Formula; Symmetry; Case; Functional; Remark; Result
tetragonal SnP; -; after r2SCAN structural relaxation; PBEsol; -; mean Fermi velocity 13.5 ×10⁵ m/s
ZnO; P63mc, #186; 90° Shockley partial on (0001), Burgers vector 1/3⟨1-100⟩, line along ⟨11-20⟩, glide plane (0001), core structure: glide set, unreconstructed, dipole array with cores 15 Å apart; r2SCAN; "the same calculation in HSE06 missed its lab check; the cell has little or no gap, so it may not be converged; bands overlap or are partly filled"; "highest filled level above the bulk valence band (over both cores, with a bulk gap of 1.26 eV) 1.01 eV; lowest empty level above the bulk valence band (over both cores, with a bulk gap of 1.26 eV) 1.01 eV"
GaSb; F-43m, #216; Lomer dislocation, Burgers vector 1/2⟨110⟩, line along ⟨110⟩, glide plane (001), core structure: 5/7 ring, dipole array with cores 22 Å apart; r2SCAN; "not checked against measurements; the cell has little or no gap, so it may not be converged; the crystal between the cell's cores is strongly sheared"; "smallest bond angle (at the Sb core) 93 degrees; largest bond angle (at the Sb core) 127 degrees"
alpha-Si3N4; P31c, #159; silver replacing silicon, Wyckoff position 6c, coordinated by 4 N at an average distance of 1.74 Å; r2SCAN with HSE06 band edges; such peaks were too low in GaN; emission peak if radiative (electron capture at charge -1) 2.92 eV
MgO; -; rhodium replacing magnesium, +1 charge state, 1 × 10²⁰ defects per cm³, at 300 K within the relaxation time approximation, excluding scattering by free carriers; HSE06 (partly with r2SCAN force constants) + T-matrix and Boltzmann transport; "the same calculation in r2SCAN missed its lab check on dopants that give free carriers; the defect's scattering is probably a little low"; "phonon frequency (below which 50% of the heat is carried) 6.1 THz; phonon mean free path (below which 50% of the heat is carried) 26 nm"
amorphous In-Ga-Zn oxide (In:Ga:Zn = 4:2:3); -; "O atom (neighbours Ga at 1.87 Å (which has 3 O), Zn at 1.97 Å (4 O), Zn at 2.01 Å (4 O), In at 2.44 Å (6 O); 2.86 Å from the defect) at an O vacancy (charge +1; the missing O was bonded to 1 In, 1 Ga and 1 Zn; nearest metals Ga at 1.7 Å, In at 2.3 Å, Zn at 2.4 Å, In at 2.9 Å and Zn at 3.2 Å)"; r2SCAN; "not checked against measurements; a learned potential made the glass; it may ionize in a larger cell; this form is never the stable one in HSE06"; "isotropic ¹⁷O hyperfine coupling -41.5 MHz; principal ¹⁷O hyperfine value (smallest in size) -31.4 MHz; principal ¹⁷O hyperfine value (middle in size) -31.7 MHz; principal ¹⁷O hyperfine value (largest in size) -61.4 MHz"
WSi2; I4/mmm, #139; C11b structure, uniaxial tension along [100], all other stress components relaxed; r2SCAN; past the first instability in r2SCAN; "transverse strain (along [010], at 15% tensile strain) -3.5 %; transverse strain (along [010], at 15.7% tensile strain) -3.9 %; transverse strain (along [010], at 16.2% tensile strain) -4.2 %; transverse strain (along [010], at 16.9% tensile strain) -4.6 %; transverse strain (along [010], at 17.5% tensile strain) -5.3 %"
gaseous RhCp(thf); -; name: (cyclopentadienyl)(tetrahydrofuran)rhodium; ωB97M-V//ωB97X-D3(BJ); -; change in the cation's energy on relaxing from the neutral's geometry -0.45 eV
a-SiO2 with an OH site density of 4.1 sites/nm²; -; "reaction O-H* + Hf(MeCp)2Me2 → O-Hf(MeCp)2Me* + CH4 (Hf(MeCp)2Me2 = dimethylbis(methylcyclopentadienyl)hafnium) at a full inhibitor layer of acetic acid (bound by AcOH + OH* → C2H3O2* + H2O; 3.4 per nm²), less one molecule per cell,, 1.45 nm² surface unit cell"; HSE06-D3(BJ)//r2SCAN+rVV10; "not checked against measurements; one patch of a glass that a learned potential made; the slab has a lower form"; reaction energy (from the separated reactants to the adsorbed products) -2.41 eV
bare Ru(0001); -; "reaction RuO4 → RuO3* + O* at a full inhibitor layer of ethanol (bound by EtOH → C2H5O* + ½ H2; 5.7 per nm²), less one molecule per cell,, 1.57 nm² cell"; rev-vdW-DF2//r2SCAN+rVV10; "not checked against measurements; other bonds change too; the inhibitors move aside, over an unknown barrier"; reaction energy (from the separated reactants to the adsorbed products) -4.73 eV
H adsorbed on clean Ni(110), coverage 2.9 nm⁻²; -; surface unit cell of 0.68 nm²; RPBE//r2SCAN+rVV10; "its electronic state is in doubt; r2SCAN+rVV10 missed its lab check on level shifts"; "work function 4.33 eV; change in work function from the unmodified surface 0.02 eV"
wurtzite Ga0.75Sc0.25N with In on 16.7% of the cation sites; -; stress-free, one quasi-random Ga28Sc12In8N48 cell, single domain; r2SCAN+rVV10; this method missed its lab check; "piezoelectric constant d33 10.1 pm/V; piezoelectric constant d31 -4.2 pm/V; piezoelectric constant d15 -4.2 pm/V; piezoelectric constant d33,f of a clamped film (along c) 6.07 pm/V"
hydroxylated α-Al2O3(0001) (5.1 terminal OH/nm², 5.1 bridging OH/nm²); -; "band of the bend of OH bonded to three Al (the higher in wavenumber of 2 such; 7 modes per cell), 1.4 nm² supercell"; rev-vdW-DF2; such values missed their lab check in r2SCAN+rVV10; harmonic wavenumber (intensity-weighted mean) 1054 cm-1
reaction Al(dmap)I2* → Al(dmap)I* + I* on Al-terminated θ-CuAl2(001); -; dmap: 1-dimethylamino-2-propoxide; r2SCAN+rVV10//rev-vdW-DF2; this method puts whole depositions too far uphill; reaction energy (each species adsorbed separately) -0.10 eV
Co(CO)3⁺ → CO⁺ + Co(CO)2 (gas phase); -; -; ωB97M-V//ωB97X-D3(BJ); "not checked against measurements; the double hybrid and the other functionals disagree; unsure, as CCSD(T) disagrees"; dissociation energy at 0 K 8.49 eV
monoclinic HfO2(001) film with Ti3AlC(001) top and bottom electrodes; -; "O atom (bonded to 3 Hf at 2.06 to 2.11 Å; 4.9 Å into the monoclinic HfO2(001) from the electrode's outer plane) in a stack"; r2SCAN; "one small model of the interface; the stack's own moments are left out"; "Bader charge of O (ground state) -1.36 e; gain of electrons on the atom with a core hole (in the bands within about 1 eV of the Fermi level) 0.00"
bare C54-phase TiSi2(001); -; "reaction Hf(NMe2)4 → Hf(NMe2)3* + NMe2* (Hf(NMe2)4 = tetrakis(dimethylamido)hafnium) at a full inhibitor layer of bis(dimethylamino)dimethylsilane (bound by SiMe2(NMe2)2 → SiC4H12N* + C2H6N*; 1.3 per nm²), 1.57 nm² surface unit cell"; optB88-vdW//r2SCAN+rVV10; "not checked against measurements; a product has no bond to the surface, and might desorb; the inhibitors move aside, over an unknown barrier; the slab has a lower form"; reaction energy (from the separated reactants to the adsorbed products) 1.66 eV
hydroxylated monoclinic HfO2(-111), with 2.3 terminal OH and 2.3 bridging OH per nm²; -; C atom (bonded to H, O and C) of intact adsorbed benzaldehyde, coverage 0.76 per nm²; r2SCAN ΔSCF on r2SCAN+rVV10 geometries; not checked against measurements; initial-state part of the C 1s shift (relative to C bonded to H, O and C in gaseous benzaldehyde) 1.69 eV
Mo(110) (clean surface); -; "reaction C2H3O* → CH3* + CO* at a full inhibitor layer of acetic acid (bound by AcOH → C2H3O* + O* + ½ H2; 3.9 per nm²), 1.54 nm² surface unit cell"; transition-state theory on r2SCAN+rVV10; this method missed its lab check on layers' densities and losses; "Arrhenius activation energy of the forward reaction (250 °C) 1.31 eV; log10 of the prefactor of the forward reaction in s⁻¹ (250 °C) 12.8; log10 of the rate constant of the forward reaction in s⁻¹ (250 °C) 0.2; log10 of the forward rate per site in s⁻¹, ignoring the reverse reaction (250 °C) 0.2"
one Li adatom on free-standing graphene with a ring vacancy, i.e. six atoms of one hexagon missing; -; at the relaxed adatom position; r2SCAN+rVV10; -; "Bader charge of Li 0.91 e; Hirshfeld moment of Li 0.04 μB; net spin moment 1 μB; shortest Li-C distance 2.11 Å"
amorphous InGaZnO4 (cooled at 270 K/ps); -; "O atom (bonded to 2 Ga and 1 Zn; 3.53 Å from the defect) at an O vacancy (charge 0; the missing O was bonded to 2 In and 2 Zn; nearest metals In at 1.4 Å, Zn at 2.0 Å, Zn at 2.0 Å, Zn at 3.3 Å and Ga at 3.3 Å)"; LAK on r2SCAN geometries; "such values missed their lab check; a learned potential made the glass; the structure isn't a minimum in HSE06; includes a lasting rearrangement of the glass"; quadrupole coupling C_Q of ¹⁷O 5.09 MHz
adsorbate-free GaN(10-10); -; "reaction Mg(C5H5)2(g) → MgC5H5* + C5H5* (dissociative adsorption; MgC5H5 goes to the N atom and C5H5 to the Ga atom) at two top atoms that surface each other across a trough (bare Ga and bare N), surface cell area 1.32 nm²"; r2SCAN+rVV10; "crowded by its periodic images; the saddle covers only a later part of the step"; "Bader charge of the reacting Ga atom at the transition state 1.60 e; Bader charge of the reacting N atom at the transition state -1.77 e; Bader charge of the reacting Mg atom at the transition state 1.71 e"
a-Ga2O3; -; "O atom (bonded to 3 Ga; to 4 Ga without the defect; 3.78 Å from the defect) at an O vacancy holding two H (charge 0; as two H on metals; the missing O was bonded to 3 Ga; nearest metals Ga at 1.8 Å, Ga at 1.8 Å, Ga at 2.5 Å, Ga at 3.1 Å and Ga at 3.5 Å)"; r2SCAN; "such values missed their lab check; a learned potential made the glass; the sign means little, as η is near 1"; "quadrupole coupling C_Q of ¹⁷O -2.94 MHz; field-gradient asymmetry η 0.93"
perovskite SrTiO3/CaTiO3 (001) superlattice; -; 1 and 1 cation planes in turn, stress-free, space group Pmc21; DD-PBE0 on r2SCAN+rVV10 geometries; not checked against measurements; calculated band gap 3.8 eV
gas-phase EI fragmentation HfHF3 + e⁻ → [HfHF2]⁺ + F + 2e⁻; -; -; CCSD(T)//ωB97X-D3(BJ); not checked against measurements; thermochemical threshold energy at 0 K 14.84 eV
gaseous Sb(OEt); -; name: ethoxoantimony; ωB97X-D3(BJ); -; zero-point energy 1.904 eV
an N vacancy near the interface of pseudomorphic Al0.25Ga0.75N on GaN(0001); -; 0.9 Å into the GaN from interface 2, the N face, (000-1), of GaN against Al0.25Ga0.75N, at a site bonded to 1 Al + 3 Ga; HISS; "one site in one model; the same calculation in HSE06 missed its lab check"; "transition level above valence band of GaN (+3/+1) 0.95 eV; transition level above valence band of GaN (+1/0) 3.68 eV; transition level above valence band of GaN (0/-1) 3.85 eV"
TaC; Fm-3m; randomly placed Ru atoms on Ta sites, 2.9 per 100 lattice sites, or 6% of the Ta sites; PBEsol; -; "root-mean-square displacement of the atoms from their lattice sites 0.04 Å; largest principal strain against the perfect crystal at equal volume (in any cell, uncertain by up to 2 points) 0.2 %"
short-circuited TaN(111)/ZrO2(001)/TaN(111) capacitor with a polar Pca2_1 film and N-terminated electrodes; -; 8 cation layers, rock-salt TaN strained to match the film, abrupt interfaces, single domain, polarization referenced to cubic fluorite; r2SCAN+rVV10; not checked against measurements; "lower principal strain of the electrode to fit the film (positive if tensile) -2.2 %; higher principal strain of the electrode to fit the film (positive if tensile) -1.9 %"
Au–S bond in gas-phase AuS; -; -; r2SCAN-D4//ωB97X-D3(BJ); "not checked against measurements; includes a large, rough spin-orbit shift"; bond dissociation energy at 0 K 3.04 eV
gaseous RuO2I; -; name: iododioxoruthenium; B2GP-PLYP-D3(BJ)//ωB97X-D3(BJ); "not checked against measurements; a ground state's spin is unsure"; adiabatic ionization energy 9.73 eV
2H-WSe2 (P63/mmc) with Ta on 4.17% of the W sites (6.7×10²⁰ cm⁻³); -; bulk layered crystal, periodic array of neutral dopants, at the undoped r2SCAN+rVV10 lattice; r2SCAN on r2SCAN+rVV10 geometries; the same calculation in HSE06 missed its lab check; change from spin-orbit coupling in the optical effective mass (undoped host with as many holes in rigid bands) -11 %